Simulation summary

At the r2SCAN level, triclinic Y₂Ti₃MoO₁₂ (No. 2) shows a volume of 11 Å³ per atom.
According to r2SCAN, K2ZnO2 (Ibam) has a volume of 17 Å³ per atom.